| crystal | symmetry | system | theory | remark | result |
|---|---|---|---|---|---|
| Si2GeSn | P3m1, #156 | - | OFR2 | - | density of states within about 0.2 eV of the Fermi level 0.094 states/eV per atom |
| Mg3Cu3In | R-3m, #166 | in the unit cell of Mg3Rh3In | HISS | doubtful | density of states within about 0.2 eV of the Fermi level 0.293 states/eV per atom |
| TaRu5 | P-62m | - | WC | - | density of states within about 0.2 eV of the Fermi level 1.050 states/eV per atom |
| CoB2 | P63/mmc, #194 | - | DFT-HSE06 | - | density of states within about 0.2 eV of the Fermi level 0.262 states/eV per atom |
| Ca2N2S | C2/c, #15 | -0.8% axial strain in the [010] direction | DFT-PBEsol | - | density of states within about 0.2 eV of the Fermi level 0.491 states/eV per atom; energy relative to the unstrained cell 0.231 meV/atom; uniaxial stress, positive in tension -0.570 GPa |
| V5Cr | P4/mmm, #123 | in the unit cell of Ta5Cr | PBEsol+SOC | doubtful | density of states within about 0.2 eV of the Fermi level 1.872 states/eV per atom; largest spin moment on one atom 2.757 μB; largest orbital moment on one atom, in size 0.026 μB |
| Ru2Ni | I4/mmm | - | optB86b-vdW | - | density of states within about 0.2 eV of the Fermi level 1.235 states/eV per atom; mean Fermi velocity 3.700 10⁵ m/s; Drude plasma energy (mean over directions) 6.601 eV; Drude plasma energy (in the basal plane) 7.168 eV; Drude plasma energy (along c) 5.287 eV; resistivity times mean free path, ρλ (mean over directions) 4.885 10⁻¹⁶ Ω m² |
| TaMo5 | Cmmm | - | DFT-HSE06 | - | density of states within about 0.2 eV of the Fermi level 0.401 states/eV per atom |
| V5Ge | Cmmm, #65 | - | DFT-HSE06 | - | density of states within about 0.2 eV of the Fermi level 0.513 states/eV per atom; shear modulus (Hill average) 83.49 GPa; Young's modulus (Hill average) 220.9 GPa; Poisson's ratio (Hill average) 0.323; longitudinal speed of sound in a polycrystal 6.805 km/s; transverse speed of sound in a polycrystal 3.479 km/s |
| Sn2Si3C4Ge | R3m | at 4.5 GPa | DFT (LDA) | - | density of states within about 0.2 eV of the Fermi level 0.118 states/eV per atom |
| InGaAsSb | P4mm, #99 | under biaxial strain of -0.75% in the (001) plane | DFT-PBEsol | - | density of states within about 0.2 eV of the Fermi level 0.356 states/eV per atom; mean Fermi velocity 8.426 10⁵ m/s; Drude plasma energy (mean over directions) 5.828 eV; Drude plasma energy (in the basal plane) 6.898 eV; Drude plasma energy (along c) 2.597 eV; resistivity times mean free path, ρλ (mean over directions) 14.03 10⁻¹⁶ Ω m² |
| CaScLi2Ga2 | P-3m1, #164 | +4.5% biaxial strain parallel to (0001), zero out-of-plane strain | DFT-r2SCAN | - | density of states within about 0.2 eV of the Fermi level 0.596 states/eV per atom; energy relative to the unstrained cell 29.46 meV/atom; mean in-plane stress, positive in tension 4.507 GPa |
| HfW | P4/nmm, #129 | - | DFT-HSE06 | - | density of states within about 0.2 eV of the Fermi level 1.059 states/eV per atom; mean Fermi velocity 3.478 10⁵ m/s |
| Cu2Ga3 | P-3m1, #164 | - | PBEsol+D3(BJ) | - | density of states within about 0.2 eV of the Fermi level 0.357 states/eV per atom |
| BaRh2Sb2 | I4/mmm | - | PBEsol+SOC | - | density of states within about 0.2 eV of the Fermi level 0.718 states/eV per atom |
| VPt | P4/mmm, #123 | under biaxial strain of -1% in the (001) plane | HSE12s+SOC | - | density of states within about 0.2 eV of the Fermi level 0.426 states/eV per atom; mean Fermi velocity 6.910 10⁵ m/s; energy relative to the unstrained cell 4.782 meV/atom; mean in-plane stress, positive in tension -6.171 GPa |
| Hf2Zr3Rh | R-3m, #166 | - | sX-LDA | - | density of states within about 0.2 eV of the Fermi level 1.016 states/eV per atom |
| CaMgAu2In2 | P-3m1, #164 | - | DFT-r2SCAN | - | density of states within about 0.2 eV of the Fermi level 0.379 states/eV per atom |
| NiB | Cmcm, #63 | -1.5% axial strain in the [010] direction | AM05 | - | density of states within about 0.2 eV of the Fermi level 0.284 states/eV per atom; mean Fermi velocity 4.527 10⁵ m/s; energy relative to the unstrained cell 2.197 meV/atom; uniaxial stress, positive in tension -6.003 GPa |
| Cu3Au-type TaIr3 | - | pressurized to 2 GPa | DFT-r2SCAN | - | density of states within about 0.2 eV of the Fermi level 0.307 states/eV per atom; mean Fermi velocity 6.744 10⁵ m/s |
| Zr2AlC MAX phase | P63/mmc | - | DFT-PBEsol | - | density of states within about 0.2 eV of the Fermi level 0.331 states/eV per atom |
| Ag3Al | Pm-3m, #221 | - | DFT-HSE06 | - | density of states within about 0.2 eV of the Fermi level 0.241 states/eV per atom; mean Fermi velocity 13.80 10⁵ m/s |
| Sc2TiAlC | P4/mmm, #123 | - | HSE12s | - | density of states within about 0.2 eV of the Fermi level 0.388 states/eV per atom |
| Ti2VNi | P4/mmm, #123 | - | DFT-PBEsol | - | density of states within about 0.2 eV of the Fermi level 1.114 states/eV per atom; mean Fermi velocity 3.027 10⁵ m/s; shear modulus (Hill average) 47.66 GPa; Young's modulus (Hill average) 130.2 GPa; elastic constant C11 200.6 GPa; elastic constant C12 167.4 GPa |
| BaLaZn2Si2 | P-3m1, #164 | - | sX-LDA | - | density of states within about 0.2 eV of the Fermi level 0.559 states/eV per atom |
| Ni8Ga | I4/mmm | - | DFT-r2SCAN | - | density of states within about 0.2 eV of the Fermi level 0.997 states/eV per atom; spin polarisation near the Fermi level -63.12 %; largest spin moment on one atom 0.607 μB |
| Ti4GaGe | P-6m2, #187 | in the unit cell of Ti4GaSn | DFT (LDA) | - | density of states within about 0.2 eV of the Fermi level 1.087 states/eV per atom |
| TaSi3CGe3 | R3m | - | r2SCAN-L | - | density of states within about 0.2 eV of the Fermi level 0.387 states/eV per atom |
| NbRu7 | Fmm2, #42 | - | TM | - | density of states within about 0.2 eV of the Fermi level 0.881 states/eV per atom |
| ZrTi2AgN | P4/mmm, #123 | -1% axial strain in the [110] direction | DFT-HSE06 | - | density of states within about 0.2 eV of the Fermi level 0.464 states/eV per atom; energy relative to the unstrained cell 1.229 meV/atom; uniaxial stress, positive in tension -2.720 GPa |
| Al2N | R-3m, #166 | - | r2SCAN+D3(BJ) | - | density of states within about 0.2 eV of the Fermi level 0.152 states/eV per atom |
| Nb2Ti2CN2 | Imm2, #44 | in the unit cell of Nb2Mo2CN2 | DFT-r2SCAN | - | density of states within about 0.2 eV of the Fermi level 0.460 states/eV per atom |